DFT results

1. H-terminated Si(110) (one H per surface Si atom), one impact of a neutral 25 eV Ar atom, incident along the normal, on a line that passes 1.30 Å from H 1.2 Å above the top and 1.31 Å from Si at the top, slab at 0 K, depths below the host's highest atom, negative above it: r²SCAN molecular dynamics (remark: one trajectory, not a mean) depth of the projectile at t = 365.3 fs -3.69 angstrom
2. (2×1)-O phase on Mo(110), with half a monolayer of O in threefold hollow sites, one impact of a neutral 35 eV Ar atom, incident along the normal, on a line that passes 0.97 Å from Mo 0.1 Å below the top and 1.70 Å from Mo at the top, slab at 0 K, depths below the host's highest atom, negative above it: r²SCAN molecular dynamics (remark: one trajectory, not a mean) depth of the projectile at t = 1 fs -3.99 angstrom, depth of the projectile at t = 6 fs -3.34 angstrom, depth of the projectile at t = 11 fs -2.69 angstrom, depth of the projectile at t = 16 fs -2.04 angstrom, depth of the projectile at t = 21.1 fs -1.42 angstrom, depth of the projectile at t = 25.4 fs -1.00 angstrom